{"compound": "the reaction Ti(C2H4)Cl3* → TiCl3* + C2H4* on Al-terminated Al3Ti(110)", "method": "rev-vdW-DF2", "length of the breaking Ti-C bond in the transition state [Å]": 3.80, "absolute value of the transition-state imaginary frequency, frozen slab [1/cm]": 65, "net Bader charge of the adsorbate at the transition state [e]": -2.34, "change in forward activation energy on including zero-point energy [eV]": -0.02}